DFT results

r2SCAN meta-GGA predicts that the random-alloy phase of PdSi₀.₇₅Sn₀.₂₅ (Pnma) has a formation energy of -0.5 eV/atom.

r2SCAN with HSE06 band edges predicts that antisite Cu on the Hg sublattice (CuHg) in wurtzite-stannite HgCu₂GeS₄ (Pmn2₁) (in the growth environment that most promotes this defect) has a formation energy with Fermi level at valence band top (charge 0) of 0.86 eV and a formation energy with Fermi level at valence band top (charge -1) of 0.92 eV.

HSE06 hybrid DFT predicts that Sn on the Bi site (SnBi) in BiYO₃ (R3c) has a transition level above valence band (+1/-1) of 2.38 eV and a transition level below conduction band (+1/-1) of 1.93 eV.

r2SCAN+rVV10 with HSE06 band edges predicts that Y on the Ba site (YBa) in PdBaS₂ (Cmcm) (in the growth environment that most promotes this defect) (remark: further charges may be stable) has a formation energy with Fermi level in mid gap of 0.90 eV.